DFT results

DFT (r2SCAN) gives monoclinic Rh2Pt2Cu3 in C2/m, #12 an E_form of -0.04 eV atom⁻¹.

HSE06+D3(BJ) predicts that rhombohedral NbSn2S6 in R-3, #148 has an average volume per atom of 21.2 Å3/atom.

r²SCAN+rVV10 predicts that C2N2Te in Cmce has an average volume per atom of 21.5 Å3/atom.

DFT (r2SCAN) gives tetragonal Sr4CaO5 in I4/m, #87 a hole effective mass (harmonic mean over directions) of 0.892 m_e, a G_VRH of 63.19 GPa, a Hill-averaged Young's modulus of 155.8 GPa, an elastic stiffness constant C11 of 187.7 GPa and an elastic stiffness constant C12 of 54.64 GPa.